At the PBE level, Al2SbP in Cm shows an average bond length from P to its 4 closest atoms of 2.419 angstrom and an average bond length from Sb to its 4 closest atoms of 2.665 angstrom. At the PBEsol level, Na6Mn2C2AsPO14 in Pm shows an average bond length from P to its 4 closest atoms of 1.564 angstrom and an average bond length from As to its 4 closest atoms of 1.716 angstrom. According to PBE, In$_{3}$Al$_{3}$P$_{2}$Sb$_{4}$ in No. 8 has an average bond length from P to its 4 closest atoms of 2.555 angstrom. According to PBE, Al$_{4}$As$_{3}$P in No. 6 has an average bond length from P to its 4 closest atoms of 2.424 angstrom and an average bond length from As to its 4 closest atoms of 2.481 angstrom.